| Formula | Space group | Method | Remark | Energy of mixing from Bi2O2Se and Sc2O2Se in the I4/mmm structure [meV/atom] |
|---|---|---|---|---|
| ScBiO2Se | Cmcm, orthorhombic | PBE | doubtful: the cell and its end members may not have kept one structure | 33.55 |